LAK on r²SCAN geometries gives an In atom (bonded to 5 O; 2.94 Å from the defect) at interstitial H (charge -1; as a hydroxyl; nearest metals In at 2.6 Å, In at 2.7 Å, In at 2.9 Å, In at 3.2 Å and In at 3.2 Å) in In$_2$O$_3$ in the amorphous state (remark: such values missed their lab check, which had only other elements; a learned potential made the glass; metals trap two of the electrons, and in HSE06 such forms are almost never as stable as charge +1; includes a lasting rearrangement of the glass) a ¹¹⁵In nuclear quadrupole coupling constant (C_Q) of 171 MHz. r²SCAN predicts that an In atom (bonded to 5 O at 2.06 to 2.22 Å) in amorphous indium-gallium oxide (1:2 In:Ga) (defect-free, melt-quenched sample 5) (remark: such values missed their lab check, which had only other elements; a learned potential made the glass; the sign means little, as η is near 1) has a ¹¹⁵In nuclear quadrupole coupling constant (C_Q) of -134 MHz and an EFG tensor asymmetry of 0.94. LAK on r²SCAN geometries predicts that an In atom (bonded to 5 O; to 6 O without the defect; 2.34 Å from the defect) at an O vacancy holding two H (charge +2; as one H on metal and a hydroxyl; the missing O was bonded to 4 In; nearest metals In at 2.1 Å, In at 2.3 Å, In at 2.3 Å, In at 2.7 Å and Zn at 3.7 Å) in amorphous indium-zinc oxide (2:1 In:Zn) (remark: such values missed their lab check, which had only other elements; a learned potential made the glass) has a ¹¹⁵In nuclear quadrupole coupling constant (C_Q) of -146 MHz. r²SCAN gives an In atom (bonded to 6 O; 3.08 Å from the defect) at an O vacancy with one H 2.2 Å away (charge -1; as H on metal; the missing O was bonded to 1 In, 1 Ga and 2 Zn; the metals nearest to the vacant site are Ga at 1.7 Å, Zn at 1.8 Å, Zn at 2.3 Å, In at 2.4 Å and Zn at 2.9 Å) in amorphous InGaZnO$_4$ generated with a cooling rate of 3 K/ps (remark: such values missed their lab check, which had only other elements; a learned potential made the glass; metals trap two of the electrons, and in HSE06 such forms are almost never as stable as charge +1) a ¹¹⁵In nuclear quadrupole coupling constant (C_Q) of 101 MHz and an EFG tensor asymmetry of 0.74. HSE06 on r²SCAN geometries gives an In atom (bonded to 5 O at 2.13 to 2.16 Å) in amorphous mixed oxide of indium, gallium and zinc in the atomic proportions 2:1:2 (defect-free, melt-quenched sample 6) (remark: such values missed their lab check, which had only other elements; a learned potential made the glass) a ¹¹⁵In nuclear quadrupole coupling constant (C_Q) of -195 MHz. LAK on r²SCAN geometries predicts that an In atom (bonded to 6 O; 3.87 Å from the defect) at interstitial H (charge -1; as H on metal; nearest metals Zn at 1.6 Å, Zn at 1.8 Å, Zn at 2.2 Å, Zn at 3.3 Å and Zn at 3.3 Å) in amorphous indium-zinc oxide (1:5 In:Zn) (remark: such values missed their lab check, which had only other elements; a learned potential made the glass; usually not the lowest form at this charge; includes a lasting rearrangement of the glass) has a ¹¹⁵In nuclear quadrupole coupling constant (C_Q) of 104 MHz. r²SCAN gives an In atom (bonded to 6 O; 3.57 Å from the defect) at interstitial H (charge -1; as a hydroxyl; nearest metals In at 2.6 Å, Zn at 2.6 Å, In at 2.6 Å, In at 2.9 Å and Zn at 2.9 Å) in amorphous In-Zn oxide (In:Zn = 1:1) (remark: such values missed their lab check, which had only other elements; a learned potential made the glass; metals trap two of the electrons, and in HSE06 such forms are almost never as stable as charge +1; includes a lasting rearrangement of the glass; the sign means little, as η is near 1) a ¹¹⁵In nuclear quadrupole coupling constant (C_Q) of 194 MHz and an EFG tensor asymmetry of 0.97. HSE06 on r²SCAN geometries gives an In atom (bonded to 5 O; 2.62 Å from the defect) at interstitial H (charge -1; as a hydroxyl; nearest metals Zn at 2.5 Å, In at 2.6 Å, In at 2.6 Å, Ga at 2.6 Å and In at 2.9 Å) in amorphous mixed oxide of indium, gallium and zinc in the atomic proportions 3:1:1 (remark: such values missed their lab check, which had only other elements; a learned potential made the glass; metals trap two of the electrons, and in HSE06 such forms are almost never as stable as charge +1; includes a lasting rearrangement of the glass) a ¹¹⁵In nuclear quadrupole coupling constant (C_Q) of -368 MHz. r²SCAN predicts that an In atom (bonded to 6 O at 2.05 to 2.44 Å) in amorphous indium-gallium oxide (1:1 In:Ga) (defect-free, melt-quenched sample 6) (remark: such values missed their lab check, which had only other elements; a learned potential made the glass) has a ¹¹⁵In nuclear quadrupole coupling constant (C_Q) of 336 MHz and an EFG tensor asymmetry of 0.72. HSE06 on r²SCAN geometries predicts that an In atom (with a share of the trapped electrons; neighbours O at 2.11, 2.12 and 2.39 Å; nearest metal Zn at 2.68 Å; 1.38 Å from the defect) at an O vacancy with one H 4.8 Å away (charge -1; as H on metal; the missing O was bonded to 1 In and 2 Zn; the metals nearest to the vacant site are In at 1.4 Å, Zn at 2.0 Å, Zn at 2.5 Å, Zn at 3.1 Å and Zn at 3.3 Å) in amorphous mixed oxide of indium, gallium and zinc in the atomic proportions 1:1:2 (remark: such values missed their lab check, which had only other elements; a learned potential made the glass; metals trap two of the electrons, and in HSE06 such forms are almost never as stable as charge +1; the sign means little, as η is near 1) has a ¹¹⁵In nuclear quadrupole coupling constant (C_Q) of 403 MHz and an EFG tensor asymmetry of 1. LAK on r²SCAN geometries gives an In atom (bonded to 6 O; 2.82 Å from the defect) at interstitial H (charge -1; as a hydroxyl; nearest metals Ga at 2.6 Å, In at 2.7 Å, In at 2.7 Å, In at 2.8 Å and Ga at 3.0 Å) in amorphous indium-gallium oxide (2:1 In:Ga) (remark: such values missed their lab check, which had only other elements; a learned potential made the glass; it may ionize in a larger cell; metals trap two of the electrons, and in HSE06 such forms are almost never as stable as charge +1) a ¹¹⁵In nuclear quadrupole coupling constant (C_Q) of 139 MHz. r²SCAN gives an In atom (bonded to 5 O at 2.04 to 2.26 Å) in amorphous In-Ga-Zn oxide (In:Ga:Zn = 2:1:3) (defect-free, quenched sample 5) (remark: such values missed their lab check, which had only other elements; a learned potential made the glass) a ¹¹⁵In nuclear quadrupole coupling constant (C_Q) of 272 MHz and an EFG tensor asymmetry of 0.74. r²SCAN gives an In atom (bonded to 6 O; 3.40 Å from the defect) at interstitial H (charge -1; as a hydroxyl; nearest metals Ga at 2.5 Å, Zn at 2.7 Å, Ga at 2.8 Å, Zn at 2.9 Å and In at 2.9 Å) in amorphous In-Ga-Zn oxide (In:Ga:Zn = 1:3:6) (remark: such values missed their lab check, which had only other elements; a learned potential made the glass; metals trap two of the electrons, and in HSE06 such forms are almost never as stable as charge +1; includes a lasting rearrangement of the glass; the sign means little, as η is near 1) a ¹¹⁵In nuclear quadrupole coupling constant (C_Q) of 86 MHz and an EFG tensor asymmetry of 0.98. HSE06 on r²SCAN geometries gives an In atom (bonded to 5 O; 3.21 Å from the defect) at interstitial H (charge -1; as a hydroxyl; nearest metals Ga at 2.3 Å, Ga at 2.3 Å, Ga at 2.7 Å, In at 2.8 Å and In at 2.9 Å) in amorphous mixed oxide of indium, gallium and zinc in the atomic proportions 2:3:1 (remark: such values missed their lab check, which had only other elements; a learned potential made the glass; metals trap two of the electrons, and in HSE06 such forms are almost never as stable as charge +1) a ¹¹⁵In nuclear quadrupole coupling constant (C_Q) of 263 MHz. r²SCAN gives an In atom (bonded to 6 O; to 5 O without the defect; 2.72 Å from the defect) at interstitial H (charge -1; as a hydroxyl; nearest metals Zn at 2.4 Å, In at 2.6 Å, In at 2.7 Å, In at 3.0 Å and In at 3.3 Å) in amorphous mixed oxide of indium, gallium and zinc in the atomic proportions 4:1:1 (remark: such values missed their lab check, which had only other elements; a learned potential made the glass; metals trap two of the electrons, and in HSE06 such forms are almost never as stable as charge +1; includes a lasting rearrangement of the glass) a ¹¹⁵In nuclear quadrupole coupling constant (C_Q) of -114 MHz and an EFG tensor asymmetry of 0.35. r²SCAN gives an In atom (bonded to 5 O at 2.02 to 2.26 Å) in amorphous mixed oxide of indium, gallium and zinc in the atomic proportions 5:1:6 (defect-free, melt-quenched sample 7) (remark: such values missed their lab check, which had only other elements; a learned potential made the glass) a ¹¹⁵In nuclear quadrupole coupling constant (C_Q) of 180 MHz and an EFG tensor asymmetry of 0.11. r²SCAN predicts that an In atom (bonded to 6 O; 3.68 Å from the defect) at an O vacancy holding one H (charge -1; as H on metal; the missing O was bonded to 3 In; nearest metals In at 1.8 Å, In at 2.2 Å, In at 2.2 Å, In at 2.9 Å and In at 3.6 Å) in amorphous In-Ga-Zn oxide (In:Ga:Zn = 10:1:1) (remark: such values missed their lab check, which had only other elements; a learned potential made the glass; it may ionize in a larger cell; metals trap two of the electrons, and in HSE06 such forms are almost never as stable as charge +1) has a ¹¹⁵In nuclear quadrupole coupling constant (C_Q) of -226 MHz and an EFG tensor asymmetry of 0.46. LAK on r²SCAN geometries gives an In atom (with a share of the trapped electrons; neighbours O at 2.14, 2.21 and 2.22 Å; nearest metal In at 2.86 Å; 5.94 Å from the defect) at interstitial H (charge -1; as a hydroxyl; nearest metals Ga at 2.4 Å, Ga at 2.5 Å, Ga at 2.6 Å, Ga at 3.0 Å and In at 3.1 Å) in amorphous mixed oxide of indium, gallium and zinc in the atomic proportions 1:4:1 (remark: such values missed their lab check, which had only other elements; a learned potential made the glass; metals trap two of the electrons, and in HSE06 such forms are almost never as stable as charge +1) a ¹¹⁵In nuclear quadrupole coupling constant (C_Q) of -284 MHz and an EFG tensor asymmetry of 0.39. r²SCAN predicts that an In atom (with a share of the trapped electrons; neighbours O at 2.13, 2.18, 2.26 and 2.29 Å; nearest metal In at 3.02 Å; 2.2 Å from the defect) at an O vacancy holding one H (charge -1; as H on metal; the missing O was bonded to 3 In and 1 Zn; nearest metals In at 2.2 Å, In at 2.2 Å, Zn at 2.3 Å, In at 2.3 Å and In at 3.1 Å) in amorphous indium-zinc oxide (1:2 In:Zn) (remark: such values missed their lab check, which had only other elements; a learned potential made the glass; it may ionize in a larger cell; metals trap two of the electrons, and in HSE06 such forms are almost never as stable as charge +1) has a ¹¹⁵In nuclear quadrupole coupling constant (C_Q) of -172 MHz and an EFG tensor asymmetry of 0.36. LAK on r²SCAN geometries predicts that an In atom (neighbours O at 2.10, 2.10, 2.15, 2.17 and 2.43 Å; H at 1.87 Å; nearest metal In at 3.12 Å; 1.87 Å from the defect) at an O vacancy holding one H (charge -1; as H on metal; the missing O was bonded to 3 In; nearest metals In at 1.9 Å, In at 2.0 Å, In at 2.4 Å, In at 3.0 Å and Ga at 3.5 Å) in amorphous mixed oxide of indium, gallium and zinc in the atomic proportions 3:2:1 (remark: such values missed their lab check, which had only other elements; a learned potential made the glass; metals trap two of the electrons, and in HSE06 such forms are almost never as stable as charge +1) has a ¹¹⁵In nuclear quadrupole coupling constant (C_Q) of -147 MHz and an EFG tensor asymmetry of 0.75. r²SCAN predicts that an In atom (bonded to 6 O; 2.81 Å from the defect) at interstitial H (charge -1; as a hydroxyl; nearest metals Ga at 2.3 Å, Zn at 2.5 Å, In at 2.6 Å, In at 2.8 Å and Zn at 2.8 Å) in amorphous mixed oxide of indium, gallium and zinc in the atomic proportions 3:1:2 (remark: such values missed their lab check, which had only other elements; a learned potential made the glass; it may ionize in a larger cell; metals trap two of the electrons, and in HSE06 such forms are almost never as stable as charge +1; the sign means little, as η is near 1) has a ¹¹⁵In nuclear quadrupole coupling constant (C_Q) of -362 MHz and an EFG tensor asymmetry of 0.90. LAK on r²SCAN geometries gives an In atom (with a share of the trapped electrons; neighbours O at 2.18, 2.19, 2.19, 2.21 and 2.53 Å; nearest metal In at 2.86 Å; 3.7 Å from the defect) at interstitial H (charge -1; as a hydroxyl; nearest metals Ga at 2.5 Å, Ga at 2.6 Å, Ga at 2.8 Å, Ga at 3.0 Å and Ga at 3.2 Å) in amorphous In-Ga oxide (In:Ga = 1:5) (remark: such values missed their lab check, which had only other elements; a learned potential made the glass; metals trap two of the electrons, and in HSE06 such forms are almost never as stable as charge +1; includes a lasting rearrangement of the glass) a ¹¹⁵In nuclear quadrupole coupling constant (C_Q) of 189 MHz and an EFG tensor asymmetry of 0.54. HSE06 on r²SCAN geometries predicts that an In atom (bonded to 5 O at 2.05 to 2.22 Å) in amorphous indium-zinc oxide (5:1 In:Zn) (defect-free, melt-quenched sample 7) (remark: such values missed their lab check, which had only other elements; a learned potential made the glass) has a ¹¹⁵In nuclear quadrupole coupling constant (C_Q) of -225 MHz. r²SCAN gives an In atom (bonded to 5 O at 2.06 to 2.49 Å) in amorphous mixed oxide of indium, gallium and zinc in the atomic proportions 5:1:3 (defect-free, melt-quenched sample 6) (remark: such values missed their lab check, which had only other elements; a learned potential made the glass) a ¹¹⁵In nuclear quadrupole coupling constant (C_Q) of -148 MHz and an EFG tensor asymmetry of 0.87.